First-principles data

formula	symmetry	case	theory	remark	change in unrelaxed cleavage energy per Zn atom with respect to the pristine crystal [eV]	rigid-block cohesive strength estimated at the separation of maximum traction in r2SCAN [GPa]	relative shift of the maximum traction from the pure-crystal value, estimated at the opening of maximum traction in r2SCAN [%]
Ru	P6<sub>3</sub>/mmc	(0001) cleavage through a layer of substitutional Zn on Ru sites, Zn areal density 3.95 nm⁻², i.e. 1 per 4 in-plane primitive cells, uncharged cell, interlayer spacing 2.13 Å at the cut	r2SCAN+rVV10 on r2SCAN geometries	not checked against measurements; r2SCAN probably overstates the clean faces' magnetism	-1.37	36.6	-12.9